Computed values

PET-OMat-S (machine-learned potential) predicts that LiAuCl$_2$ (P3m1) (remark: without LO-TO splitting) has a highest Γ-point phonon frequency of 334 cm-1.
DFT-HSE06 predicts that CaMgCl$_4$ (P2/m) has a computed bandgap energy of 6.36 eV.
DFT-r2SCAN gives CoPtNiAl3 (Amm2) an atomic volume of 12.7 A^3/atom.
TPSS gives Ba$_2$SnPbO$_6$ (P4/mmm) (P4/mmm ordering, 67% unlike pairs) (remark: doubtful: it includes the strain energy of another functional's geometry) a total energy with respect to the Fm$\bar{3}$m-ordered phase of 3.791 meV per atom.
DFT-PBE gives LiCoF$_4$ (P2$_1$/c) (remark: not the ground state; without LO-TO splitting) a highest Γ-point phonon frequency of 563 cm-1.
PET-MAD-S 1.6 (machine-learned potential) gives hexagonal-diamond germanium (P6$_3$/mmc) (2H diamond input geometry) a bulk modulus K of 60 GPa. As measured, Ge (diamond, Fd-3m) has a bulk modulus of 74.9 GPa (0 K).
DFT-PBEsol predicts that AuZn$_3$ (Pm$\bar{3}$m) has an enthalpy of formation of -0.13 eV/atom. When AuZn3 (Pm-3n) is measured, the formation enthalpy is -93.8 kJ/mol (298 K).
DFT-PBE predicts that In$_2$AlN$_3$ (Cmc2$_1$) (-1.6% isotropic strain within the (100) plane) has a hole effective mass m$_h$* harmonically averaged over directions of 0.345 m₀, a strain energy per atom of 5.901 meV per atom and an average in-plane stress (σ$_{xx}$ + σ$_{yy}$)/2 (tensile > 0) of -4.217 GPa.
Tersoff (force field) gives BC8 carbon (+2.4% isotropic strain within the (110) plane) a strain energy per atom of 18.70 meV per atom and an average in-plane stress (σ$_{xx}$ + σ$_{yy}$)/2 (tensile > 0) of 21.99 GPa.
PET-OMat-S (machine-learned potential) gives TiMoNi$_3$Al$_3$ (R3m) a bulk modulus K of 151 GPa.
DFT-r2SCAN predicts that Y$_2$HfSiO$_7$ (Cm) (remark: doubtful: it includes the strain energy of another functional's geometry) has an enthalpy of formation of -3.66 eV/atom.
rev-vdW-DF2 gives indium monoselenide (I4/mcm) (-2% axial strain in the [001] direction) an atomic volume of 28.0 A^3/atom.
SevenNet-0 (machine-learned potential) gives BaSO3 (P21/m) (remark: without LO-TO splitting) a highest Γ-point phonon frequency of 886 cm-1.
r²SCAN+D3(BJ) gives BaK2S2 (P-3m1) (remark: without LO-TO splitting) a highest Γ-point phonon frequency of 210 cm-1.
DFT-PBE gives Ge$_2$ZrNbO$_6$ (Pmm2) a near-Fermi-level density of states (DOS, window half-width ≈ 0.2 eV) of 0.220 states/eV per atom.
DFT-PBEsol predicts that ordered PdSe$_{0.75}$S$_{1.25}$ (R3) (+0.8% isotropic strain within the (0001) plane) has an atomic volume of 17.9 A^3/atom.
MACE-MPA-0 (machine-learned potential) gives ScMnNi$_4$In$_2$ (R$\bar{3}$m) a wavenumber of the lowest-lying optical phonon at the Brillouin zone centre (negative if imaginary) of 69.99 cm-1.
BLYP predicts that cubic tungsten trioxide ((001) in-plane biaxial strain of +1.5%, no out-of-plane cell relaxation) has a wavenumber of the lowest-lying optical phonon at the Brillouin zone centre (negative if imaginary) of -348.6 cm-1.
PBE+D3(BJ) predicts that MgSnN2 (P3m1) has an enthalpy of formation of -0.44 eV/atom.
DFT (LDA) gives AgNbO3 (P4/mbm) (remark: doubtful: it includes the strain energy of another functional's geometry) a relative energy E$_{rel}$ (reference: Cmcm structure) of 6.68 meV per atom.
revPBE gives ordered Ga$_{0.5}$Al$_{0.5}$N (P4/mmm) ((001) in-plane biaxial strain of +1.6%, no out-of-plane cell relaxation) a computed bandgap energy of 1.04 eV.
DFT-PBEsol predicts that CoNi$_6$Cu (P4/mmm) (-1.6% axial strain in the [001] direction) (remark: doubtful) has a ⟨ε$_⊥$⟩ of 0.601 %.
PBE0 gives Al2NP (R3m) a computed bandgap energy of 0.87 eV.
DFT-PBE predicts that ordered RuGe$_{0.5}$Si$_{0.5}$ (Pmn2$_1$) (same cell size and shape as Ni$_2$GeSi) has a near-Fermi-level density of states (DOS, window half-width ≈ 0.2 eV) of 0.774 states/eV per atom.